Calculations on the reactant complex of the gas-phase abstraction TiCpCl3 + H → TiCpCl2 + HCl (S = 1/2) with ωB97X-D3(BJ) yield an entropy with respect to the infinitely separated reactants (298 K, 1 bar) of -59.4 J/(mol K), a total Hirshfeld charge of the reactant 1 fragment of 0.00 e and a net spin population on the first reactant fragment of 0.01.

Calculations on the Σ3 (111)[1-10] symmetric tilt CSL boundary in CsCl-type NiAl with Ni substituted by Ru (area per solute atom of 0.57 nm²) with RPBE (remark: not checked against measurements) yield a Rice-Wang change in work of separation per solute atom, solute at its most stable site on either fracture surface (negative if embrittling) of 0.02 eV.

Calculations on the gas-phase ion-pair formation e⁻ + Y(vinyl)Cl2 → YCl2⁺ + C2H3⁻ + e⁻ with CCSD(T)//ωB97X-D3(BJ) (remark: not checked against measurements) yield a 0 K thermochemical limit for the reaction of 9.51 eV.

Calculations on tetragonal (P4mm) PbTiO3(001) sandwiched between short-circuited Pt(001) electrodes (17 cation planes thick, ending in PbO, at -3% biaxial strain, fcc Pt strained to fit the film, abrupt single-domain model, planes counted from the interface that the polarization points away from) with r²SCAN+rVV10 (remark: not checked against measurements) yield a DOS at the Fermi level in cation layer 7 of 7e-06 per eV per cation, a DOS at the Fermi level in cation layer 8 of 9.7e-07 per eV per cation, a DOS at the Fermi level in cation layer 9 of 7.9e-07 per eV per cation, a DOS at the Fermi level in cation layer 10 of 3.4e-07 per eV per cation, a DOS at the Fermi level in cation layer 11 of 5.3e-06 per eV per cation and a DOS at the Fermi level in cation layer 12 of 7.9e-06 per eV per cation.